Calculated properties

Calculations on C7H11KO9S in P-1 with r2SCAN+rVV10 shifted to the HSE06 gap yield a static index of refraction (electronic only) of 1.68, a clamped-ion dielectric permittivity ε(∞) of 2.82, a real refractive index (589 nm) of 1.72, a long-wavelength refractive-index anisotropy of 0.288, a Δn at 589 nm of 0.328 and an Abbe no. of 24.

With r2SCAN shifted to the HSE06 gap, we obtain for monoclinic LiSb(BO3)2 in P21/c a static index of refraction (electronic only) of 1.73, a clamped-ion dielectric permittivity ε(∞) of 2.99, a real refractive index (589 nm) of 1.75, a long-wavelength refractive-index anisotropy of 0.073, a Δn at 589 nm of 0.077 and an Abbe no. of 57.

Calculations on AgB2PO6 in C2/c with r2SCAN+rVV10 shifted to the HSE06 gap yield a static index of refraction (electronic only) of 1.70, a clamped-ion dielectric permittivity ε(∞) of 2.90, a real refractive index (589 nm) of 1.72, a long-wavelength refractive-index anisotropy of 0.049, a Δn at 589 nm of 0.053 and an Abbe no. of 51.

Calculations on rhombohedral RaPb(BO3)2 in R-3 with r2SCAN shifted to the HSE06 gap yield a static index of refraction (electronic only) of 1.84, a clamped-ion dielectric permittivity ε(∞) of 3.40, a real refractive index (589 nm) of 1.89, a long-wavelength refractive-index anisotropy of 0.109, a Δn at 589 nm of 0.129 and an Abbe no. of 23.

With r2SCAN shifted to the HSE06 gap + SOC, we obtain for rhombohedral Li4SrBi2 in R-3m a static index of refraction (electronic only) of 3.20, a clamped-ion dielectric permittivity ε(∞) of 10.2, a real refractive index (589 nm) of 4.36, a long-wavelength refractive-index anisotropy of 0.115, a Δn at 589 nm of 0.005 and a direct-transition absorption onset at α = 1 × 10⁴ cm⁻¹ of 1.00 eV.

Calculations on orthorhombic Dy(SeO3)Cl in Pnma with r2SCAN shifted to the HSE06 gap yield a static index of refraction (electronic only) of 1.79, a clamped-ion dielectric permittivity ε(∞) of 3.20, a real refractive index (589 nm) of 1.82, a long-wavelength refractive-index anisotropy of 0.094, a Δn at 589 nm of 0.101 and an Abbe no. of 42.

Calculations on monoclinic C12H16N6O6 in P21/c with r2SCAN+rVV10 shifted to the HSE06 gap yield a static index of refraction (electronic only) of 1.79, a clamped-ion dielectric permittivity ε(∞) of 3.22, a real refractive index (589 nm) of 1.89, a long-wavelength refractive-index anisotropy of 0.473, a Δn at 589 nm of 0.650 and a direct-transition absorption onset at α = 1 × 10⁴ cm⁻¹ of 3.27 eV.

With r2SCAN+rVV10 shifted to the HSE06 gap, we obtain for monoclinic C14H10Br2CoN2S2 in P2/c a static index of refraction (electronic only) of 1.84, a clamped-ion dielectric permittivity ε(∞) of 3.37, a real refractive index (589 nm) of 1.88, a long-wavelength refractive-index anisotropy of 0.258, a Δn at 589 nm of 0.279 and an Abbe no. of 28.

With r2SCAN+U shifted to the HSE06 gap, we obtain for triclinic V4O3F9 in P1 a static index of refraction (electronic only) of 1.93, a clamped-ion dielectric permittivity ε(∞) of 3.73, a real refractive index (589 nm) of 2.11, a long-wavelength refractive-index anisotropy of 0.532, a Δn at 589 nm of 0.779 and a direct-transition absorption onset at α = 1 × 10⁴ cm⁻¹ of 2.68 eV.

With r2SCAN+U shifted to the HSE06 gap, we obtain for rhombohedral YMoF6 in R-3 a static index of refraction (electronic only) of 1.49, a clamped-ion dielectric permittivity ε(∞) of 2.22, a real refractive index (589 nm) of 1.50, a long-wavelength refractive-index anisotropy of 0.003, a Δn at 589 nm of 0.003 and an Abbe no. of 51.

Calculations on monoclinic Ac2TiVO6 in P21/c with r2SCAN+U shifted to the HSE06 gap yield a static index of refraction (electronic only) of 2.56, a clamped-ion dielectric permittivity ε(∞) of 6.54, a real refractive index (589 nm) of 3.94, a long-wavelength refractive-index anisotropy of 0.048, a Δn at 589 nm of 1.699 and a direct-transition absorption onset at α = 1 × 10⁴ cm⁻¹ of 1.88 eV.

Calculations on monoclinic Ca4PBr5 in C2/m with r2SCAN+rVV10 shifted to the HSE06 gap yield a static index of refraction (electronic only) of 1.96, a clamped-ion dielectric permittivity ε(∞) of 3.86, a real refractive index (589 nm) of 2.05, a long-wavelength refractive-index anisotropy of 0.032, a Δn at 589 nm of 0.055 and an Abbe no. of 13.